Simulation summary

| crystal | space group | system | method | remark | result |
|---|---|---|---|---|---|
| LaPtP | P-6m2 | - | HSE03+SOC | - | near-Fermi-level density of states (DOS, window half-width ≈ 0.2 eV) 0.319 states/eV per atom; mean carrier speed at the Fermi energy 3.653 10⁵ m/s |
| Pt2MgGa | P4/mmm | - | r2SCAN meta-GGA | - | near-Fermi-level density of states (DOS, window half-width ≈ 0.2 eV) 0.266 states/eV per atom; mean carrier speed at the Fermi energy 8.057 10⁵ m/s; direction-averaged Drude plasma frequency 6.516 eV; free-carrier plasma energy in the ab plane 6.298 eV; intraband plasma frequency ωp (E ∥ c) 6.931 eV; bulk resistivity × MFP, directional mean 13.02 10⁻¹⁶ Ω m² |
| BaAuSn | P63/mmc | - | r²SCAN+SOC | - | near-Fermi-level density of states (DOS, window half-width ≈ 0.2 eV) 0.957 states/eV per atom |
| Au2Cu3In | P-6m2 | - | DFT (PBEsol) | - | near-Fermi-level density of states (DOS, window half-width ≈ 0.2 eV) 0.283 states/eV per atom; direction-averaged Drude plasma frequency 7.059 eV; free-carrier plasma energy in the ab plane 7.006 eV; intraband plasma frequency ωp (E ∥ c) 7.163 eV; bulk resistivity × MFP, directional mean 10.35 10⁻¹⁶ Ω m²; product of resistivity and electron mean free path in the ab plane 10.06 10⁻¹⁶ Ω m² |
| SrAg2Au2 | I4/mmm | - | PBEsol+D3 | - | near-Fermi-level density of states (DOS, window half-width ≈ 0.2 eV) 0.398 states/eV per atom |
| Zr2RhNiCu2Al2 | P-4m2 | - | DFT (PBEsol) | - | near-Fermi-level density of states (DOS, window half-width ≈ 0.2 eV) 0.622 states/eV per atom |
| Ru3Cu2Al5 | P2/m | - | r2SCAN meta-GGA | doubtful | near-Fermi-level density of states (DOS, window half-width ≈ 0.2 eV) 0.268 states/eV per atom |
| NbW4 | I4/mmm | - | HSE06 hybrid DFT | - | near-Fermi-level density of states (DOS, window half-width ≈ 0.2 eV) 0.269 states/eV per atom |
| BaMgZnGa2 | I-4m2 | -1% uniaxial strain parallel to [110] | PBEsol+D3(BJ) | - | near-Fermi-level density of states (DOS, window half-width ≈ 0.2 eV) 0.454 states/eV per atom; total energy per atom referenced to zero strain 0.494 meV atom⁻¹; applied uniaxial stress (σ > 0 for tension) -0.786 GPa |
| VAgGa2 | P4/mmm | - | AM05 | - | near-Fermi-level density of states (DOS, window half-width ≈ 0.2 eV) 0.441 states/eV per atom |
| HfNb5 | C2/m | constrained to the TiNb5 lattice | r2SCAN meta-GGA | - | near-Fermi-level density of states (DOS, window half-width ≈ 0.2 eV) 1.349 states/eV per atom |
| RuPt3 | Pm-3m | - | HISS+SOC | - | near-Fermi-level density of states (DOS, window half-width ≈ 0.2 eV) 0.814 states/eV per atom; mean carrier speed at the Fermi energy 4.258 10⁵ m/s |
| RuRhPtAl3 | Amm2 | -3% biaxial strain in the (001) plane | DFT (PBEsol) | - | near-Fermi-level density of states (DOS, window half-width ≈ 0.2 eV) 0.203 states/eV per atom; total energy per atom referenced to zero strain 31.83 meV atom⁻¹; mean in-plane normal stress in the tension-positive convention -13.45 GPa |
| TiNbNi | I4mm | - | DFT (PBEsol) | - | near-Fermi-level density of states (DOS, window half-width ≈ 0.2 eV) 0.842 states/eV per atom; mean carrier speed at the Fermi energy 3.284 10⁵ m/s; GH 43.40 GPa; VRH-averaged elastic modulus E 120.4 GPa; elastic stiffness constant C11 239.1 GPa; elastic stiffness constant C12 117.6 GPa |
| ZrWC | P-62m | - | rev-vdW-DF2 | - | near-Fermi-level density of states (DOS, window half-width ≈ 0.2 eV) 0.734 states/eV per atom |
| Hf2V3Co | R-3m | -2% uniaxial strain parallel to [11-20] | HSE06 hybrid DFT | - | near-Fermi-level density of states (DOS, window half-width ≈ 0.2 eV) 0.293 states/eV per atom; total energy per atom referenced to zero strain 3.067 meV atom⁻¹; applied uniaxial stress (σ > 0 for tension) -3.118 GPa |
| CaCo2O6 | P-31m | +0.75% uniaxial strain along [11-20] | DFT (PBEsol) | - | near-Fermi-level density of states (DOS, window half-width ≈ 0.2 eV) 0.548 states/eV per atom; spin polarization near EF -93.77 %; highest spin moment of any atom 1.119 Bohr magnetons; total energy per atom referenced to zero strain 0.311 meV atom⁻¹; applied uniaxial stress (σ > 0 for tension) 1.226 GPa |
| CrSi2 | P4/mmm | - | WC | not the ground state | near-Fermi-level density of states (DOS, window half-width ≈ 0.2 eV) 0.526 states/eV per atom; mean carrier speed at the Fermi energy 3.505 10⁵ m/s; spin polarization near EF -23.95 %; highest spin moment of any atom 1.522 Bohr magnetons |
| SnC | Imm2 | - | HSE03 | - | near-Fermi-level density of states (DOS, window half-width ≈ 0.2 eV) 0.131 states/eV per atom |
| CaCu2Al3 | P6/mmm | - | HISS | - | near-Fermi-level density of states (DOS, window half-width ≈ 0.2 eV) 0.228 states/eV per atom |
| Ti2MoGa | P4/mmm | - | MS2 | - | near-Fermi-level density of states (DOS, window half-width ≈ 0.2 eV) 0.634 states/eV per atom; mean carrier speed at the Fermi energy 3.660 10⁵ m/s |
| Pd2Zn3 | R-3m | - | DFT-LDA | - | near-Fermi-level density of states (DOS, window half-width ≈ 0.2 eV) 0.203 states/eV per atom |
| ZnCuGaAl | Cmme | - | r2SCAN meta-GGA | - | near-Fermi-level density of states (DOS, window half-width ≈ 0.2 eV) 0.300 states/eV per atom |
| BaCaPtAl | R3m | - | HSE06 hybrid DFT | - | near-Fermi-level density of states (DOS, window half-width ≈ 0.2 eV) 0.777 states/eV per atom; mean carrier speed at the Fermi energy 4.243 10⁵ m/s |